Formula & System & Method & Remark & Result \\
\hline
otherwise H-covered Si(001)-2×1 with unrebonded SB steps & reaction Si3H8(g) → Si2H5* + SiH3* (dissociative adsorption) at two neighbouring atoms of a step's edge (bare Si and bare Si), 4.73 nm² cell & transition-state theory on r2SCAN+rVV10 & this method missed its lab check on barriers; a spin crossing wasn't calculated & log10 of the gas-surface reaction rate in s⁻¹ per free site at a reactant gas pressure of 1 Torr and 400 °C -1.1; log10 of the gas-surface reaction rate in s⁻¹ per free site at a reactant gas pressure of 1 Torr and 600 °C -0.7; log10 of the gas-surface reaction rate in s⁻¹ per free site at a reactant gas pressure of 1 Torr and 800 °C -0.4; log10 of the gas-surface reaction rate in s⁻¹ per free site at a reactant gas pressure of 1 Torr and 1000 °C -0.2; log₁₀ of the first-order rate constant for reaction from the adsorbed state, in s⁻¹, at 400 °C 7.6; log₁₀ of the first-order rate constant for reaction from the adsorbed state, in s⁻¹, at 600 °C 8.5 \\
a-SiO$_{2}$ with 4.1 F atoms/nm² & etch step (*O)SiF3 + ClF3(g) → *OClF2 + SiF4(g) (ClF3 breaking the last Si-O back bond; once the site has reacted with 1 HF), Si site with initial Si-F bond lengths of 1.56, 1.57 and 1.57 Å and Si-O of 1.61 Å, cleavage of the 1.61 Å bond, 1.45 nm² surface cell & transition-state theory on HSE06-D3(BJ)//r2SCAN+rVV10 with a ωB97M-V cluster correction & r2SCAN+rVV10 missed its lab check on barriers; a lower path may exist; one patch of a glass that a learned potential made; one site of one small amorphous model; the surface is metastable, as it has a lower form & log₁₀[r(1 Torr, 25 °C)/s⁻¹] for reaction from the gas phase (r per free site) -8.1; log₁₀[r(1 Torr, 250 °C)/s⁻¹] for reaction from the gas phase (r per free site) -4.7; log₁₀[r(1 Torr, 600 °C)/s⁻¹] for reaction from the gas phase (r per free site) -2.6; base-10 logarithm of the first-order rate constant in s⁻¹ for reaction of the adsorbed reactant at 25 °C 0.6; base-10 logarithm of the first-order rate constant in s⁻¹ for reaction of the adsorbed reactant at 250 °C 4.9 \\